{"compound": "molybdenum tetraboride", "space_group": "Pnnm, No. 58", "system": "at the lattice parameters of CrB4", "method": "DFT-PBEsol", "density of states within about 0.4 eV of the Fermi level [states/eV per atom]": 0.072}